Calculated properties

Compound	System	Theory	Remark	Result
C substituting for Si at the Ag(111)/Si(111) interface	1.95×10¹⁴ per cm²	HSE	an idealized interface; the same calculation in r2SCAN failed its lab check	energy relative to the main interface site (in place of Si, in the interior of Si) 0.16 eV; energy relative to the main interface site (in place of Si, in the third atomic layer of Si) 0.00 eV
Al_Ge or Al_Si substitutional defect at the PtSi(110)/Si0.5Ge0.5(111) interface	1.25×10¹⁴ per cm²	HSE	an idealized interface; the same calculation in r2SCAN failed its lab check	energy relative to the main interface site (in place of Si, in the interior of Si0.5Ge0.5) 1.84 eV; energy relative to the main interface site (in place of Si, in the third atomic layer of Si0.5Ge0.5) 1.68 eV; energy relative to the main interface site (in place of Si, in the third atomic layer of PtSi) 0.04 eV; energy relative to the main interface site (in place of Si, in the fourth atomic layer of PtSi) 0.00 eV; energy relative to the main interface site (in place of Si, in the interior of PtSi) -0.05 eV
C in place of Si at the interface of PdSi(001) on Si(111)	1.3×10¹⁴ per cm²	HSE	another sort of site lies lower; an idealized interface; the same calculation in r2SCAN failed its lab check	energy relative to the main interface site (in place of Si, in the interior of Si) 0.49 eV; energy relative to the main interface site (in place of Si, in the third atomic layer of Si) 0.18 eV; energy relative to the main interface site (in place of Si, in the second atomic layer of Si) 0.00 eV; energy relative to the main interface site (in place of Si, in the first atomic layer of Si) 0.10 eV; energy relative to the main interface site (in place of Pd, in the second atomic layer of PdSi) -0.14 eV; energy relative to the main interface site (in place of Si, in the interior of PdSi) 2.44 eV
Mg in place of Ge or Si at the interface of Si0.5Ge0.5 on Si(001)	1.69×10¹⁴ per cm²	r²SCAN	the alloy is an ordered stand-in	energy relative to the main interface site (in place of Si, in the second atomic layer of Si0.5Ge0.5) 0.00 eV; energy relative to the main interface site (in place of Ge, in the interior of Si0.5Ge0.5) 0.06 eV; energy relative to the main interface site (in place of Si, in the interior of Si0.5Ge0.5) -0.06 eV
Ge/Si(001) heterojunction with Be on an interfacial Ge or Si site	1.69×10¹⁴ per cm²	HSE	-	energy relative to the main interface site (in place of Si, in the interior of Si) 1.13 eV; energy relative to the main interface site (in place of Ge, in the second atomic layer of Ge) 0.00 eV; energy relative to the main interface site (in place of Ge, in the interior of Ge) -0.25 eV
aluminum replacing silicon at the interface between MoSi2(001) and Si(110)	1.59×10¹⁴ per cm²	r²SCAN	the contact is strongly strained; an idealized interface; this method failed its lab check	energy relative to the main interface site (in place of Si, in the interior of MoSi2) 0.50 eV
interfacial antimony impurity on silicon lattice sites, epitaxial CoSi2(111) on Si(111), type B	1.95×10¹⁴ per cm²	HSE	the contact is strongly strained; a lone dopant may differ; an idealized interface; the same calculation in r2SCAN failed its lab check	energy relative to the main interface site (in place of Si, in the interior of Si) 0.88 eV; energy relative to the main interface site (in place of Si, in the third atomic layer of Si) 0.53 eV; energy relative to the main interface site (in place of Si, in the second atomic layer of Si) 0.00 eV; energy relative to the main interface site (in place of Si, in the interior of CoSi2) 0.95 eV
Se substituting for Ge at the interface between GaAs and the Ge(110) substrate	1.46×10¹⁴ per cm²	r²SCAN	-	energy relative to the main interface site (in place of Ge, in the interior of Ge) 0.30 eV; energy relative to the main interface site (in place of Ge, in the fourth atomic layer of Ge) 0.29 eV; energy relative to the main interface site (in place of Ge, in the second atomic layer of Ge) 0.28 eV; energy relative to the main interface site (in place of Ge, in the first atomic layer of Ge) 0.00 eV
Cl_i at the MoSi2(001)/Si(110) interface	1.59×10¹⁴ per cm²	HSE	another sort of site lies lower; the contact is strongly strained; a lone dopant may differ; an idealized interface; the same calculation in r2SCAN failed its lab check	energy relative to the main interface site (as an interstitial, in the interior of Si) 2.19 eV; energy relative to the main interface site (as an interstitial, in the interface) 0.00 eV; energy relative to the main interface site (as an interstitial, in the interior of MoSi2) 6.98 eV
interstitial H at the Al0.25Ga0.75As/GaAs(001) interface	1.56×10¹⁴ per cm²	r²SCAN	-	energy relative to the main interface site (as an interstitial, in the interior of GaAs) 0.05 eV; energy relative to the main interface site (as an interstitial, in the interface) 0.00 eV; energy relative to the main interface site (as an interstitial, in the interior of Al0.25Ga0.75As) 0.00 eV
bismuth replacing silicon at the interface between TiSi(111) and Si(001)	1.12×10¹⁴ per cm²	HSE	a lone dopant may differ; an idealized interface; the same calculation in r2SCAN failed its lab check	energy relative to the main interface site (in place of Si, in the interior of Si) 1.30 eV; energy relative to the main interface site (in place of Si, in the third atomic layer of Si) 0.40 eV; energy relative to the main interface site (in place of Si, in the first atomic layer of Si) 0.00 eV; energy relative to the main interface site (in place of Si, in the interior of TiSi) 2.75 eV
Sc replacing Ga or In at the interface of In0.25Ga0.75N grown on GaN(0001)	2.85×10¹⁴ per cm²	r²SCAN	a nearly equal site gives another shift	energy relative to the main interface site (in place of Ga, in the interior of In0.25Ga0.75N) 0.12 eV; energy relative to the main interface site (in place of In, in the interior of In0.25Ga0.75N) 0.03 eV
Te in place of As at the interface of NiAl(001) on GaAs(001)	1.56×10¹⁴ per cm²	r²SCAN	a lone dopant may differ; an idealized interface; this method failed its lab check on Si and Ge	energy relative to the main interface site (in place of As, in the interior of GaAs) 1.16 eV; energy relative to the main interface site (in place of As, in the seventh atomic layer of GaAs) 0.93 eV; energy relative to the main interface site (in place of As, in the third atomic layer of GaAs) 0.41 eV; energy relative to the main interface site (in place of As, in the first atomic layer of GaAs) 0.00 eV
S incorporated on Ge or Si sites at the boundary between the Si0.5Ge0.5 layer and the underlying Si(001)	1.69×10¹⁴ per cm²	HSE	the alloy is an ordered stand-in	energy relative to the main interface site (in place of Si, in the interior of Si) 0.04 eV; energy relative to the main interface site (in place of Si, in the first atomic layer of Si) 0.02 eV; energy relative to the main interface site (in place of Ge, in the second atomic layer of Si0.5Ge0.5) 0.00 eV; energy relative to the main interface site (in place of Ge, in the interior of Si0.5Ge0.5) 0.04 eV
silicon replacing germanium at the interface between Y3Ge5(0001) and Ge(111)	1.2×10¹⁴ per cm²	r²SCAN	an idealized interface; this method failed its lab check	energy relative to the main interface site (in place of Ge, in the interior of Ge) 0.01 eV; energy relative to the main interface site (in place of Ge, in the sixth atomic layer of Ge) 0.01 eV; energy relative to the main interface site (in place of Ge, in the third atomic layer of Ge) 0.00 eV; energy relative to the main interface site (in place of Ge, in the second atomic layer of Ge) 0.01 eV; energy relative to the main interface site (in place of Ge, in the first atomic layer of Ge) 0.16 eV; energy relative to the main interface site (in place of Ge, in the second atomic layer of Y3Ge5) 0.18 eV
carbon replacing silicon at the interface between TiSi(001) and Si(111)	1.95×10¹⁴ per cm²	HSE	another sort of site lies lower; the contact is strongly strained; a lone dopant may differ; an idealized interface; the same calculation in r2SCAN failed its lab check	energy relative to the main interface site (in place of Si, in the interior of Si) 0.96 eV; energy relative to the main interface site (in place of Si, in the third atomic layer of Si) 0.81 eV; energy relative to the main interface site (in place of Si, in the first atomic layer of TiSi) 0.00 eV; energy relative to the main interface site (in place of Si, in the interior of TiSi) 1.73 eV
F_i at the TiSi(111)/Si(001) interface	1.12×10¹⁴ per cm²	r²SCAN	another sort of site lies lower; a nearly equal site gives another shift; an idealized interface; this method failed its lab check	energy relative to the main interface site (as an interstitial, in the interior of Si) 1.95 eV; energy relative to the main interface site (as an interstitial, in the interface) 0.00 eV; energy relative to the main interface site (in place of Si, in the interface) -0.39 eV; energy relative to the main interface site (in place of Si, in the interior of TiSi) 2.06 eV; energy relative to the main interface site (as an interstitial, in the interior of TiSi) 2.67 eV
Sc in place of Ga or In at the interface of In0.25Ga0.75As on GaAs(001)	1.56×10¹⁴ per cm²	HSE	-	energy relative to the main interface site (in place of Ga, in the interior of GaAs) 0.26 eV; energy relative to the main interface site (in place of Ga, in the second atomic layer of In0.25Ga0.75As) 0.00 eV; energy relative to the main interface site (in place of Ga, in the interior of In0.25Ga0.75As) -0.05 eV
untwinned (type-A) NiSi2(111)/Si(111) heterointerface with Se atoms occupying Si sites	1.95×10¹⁴ per cm²	r²SCAN	a lone dopant may differ; an idealized interface; this method failed its lab check	energy relative to the main interface site (in place of Si, in the interior of NiSi2) 1.21 eV
Tl in place of Ge or Si at the interface of Si0.5Ge0.5 on Ge(001)	1.55×10¹⁴ per cm²	r²SCAN	the alloy is an ordered stand-in	energy relative to the main interface site (in place of Ge, in the interior of Si0.5Ge0.5) 0.25 eV; energy relative to the main interface site (in place of Si, in the interior of Si0.5Ge0.5) 0.20 eV
B substituting for Ge at the interface between GaAs and the Ge(110) substrate	1.46×10¹⁴ per cm²	r²SCAN	-	energy relative to the main interface site (in place of Ge, in the interior of Ge) -0.04 eV; energy relative to the main interface site (in place of Ge, in the fourth atomic layer of Ge) -0.03 eV; energy relative to the main interface site (in place of Ge, in the second atomic layer of Ge) 0.00 eV; energy relative to the main interface site (in place of Ge, in the first atomic layer of Ge) 0.02 eV
silver contact on GaAs, Ag(110)/GaAs(110), with zinc on the gallium site at the interface	2.2×10¹⁴ per cm²	HSE	an idealized interface; the same calculation in r2SCAN failed its lab check on Si and Ge	energy relative to the main interface site (in place of Ga, in the interior of GaAs) 0.84 eV; energy relative to the main interface site (in place of Ga, in the second atomic layer of GaAs) 0.26 eV; energy relative to the main interface site (in place of Ga, in the first atomic layer of GaAs) 0.00 eV
N in place of Si at the interface of NiSi(100) on Si(111)	1.3×10¹⁴ per cm²	r²SCAN	another sort of site lies lower; the contact is strongly strained; an idealized interface; this method failed its lab check	energy relative to the main interface site (in place of Si, in the interior of Si) 1.95 eV; energy relative to the main interface site (as an interstitial, in the interior of Si) 1.68 eV; energy relative to the main interface site (in place of Si, in the sixth atomic layer of Si) 1.86 eV; energy relative to the main interface site (in place of Si, in the third atomic layer of Si) 1.16 eV; energy relative to the main interface site (as an interstitial, in the interface) -0.17 eV; energy relative to the main interface site (in place of Si, in the second atomic layer of Si) 0.00 eV
TiGe2(010)/Ge(001) junction with Pt replacing Ti at the interface	1.24×10¹⁴ per cm²	r²SCAN	another sort of site lies lower; the contact is strongly strained; an idealized interface; this method failed its lab check	energy relative to the main interface site (in place of Ge, in the interior of Ge) 1.85 eV; energy relative to the main interface site (as an interstitial, in the interface) -0.11 eV; energy relative to the main interface site (in place of Ti, in the first atomic layer of TiGe2) 0.00 eV; energy relative to the main interface site (in place of Ti, in the second atomic layer of TiGe2) 0.54 eV; energy relative to the main interface site (in place of Ti, in the third atomic layer of TiGe2) 0.63 eV; energy relative to the main interface site (in place of Ge, in the interior of TiGe2) 1.05 eV